compound; system; theory; remark; initial-state part of the Te 3d shift (relative to the perfect crystal) [eV]
cubic cadmium telluride; cadmium divacancy, charge -2, atom: Te with 1 Te at 2.81 Å and 2 Cd at 2.89 Å, 2.1 Å from the defect; r2SCAN ΔSCF; such values missed their lab check, which had only other elements; 0.10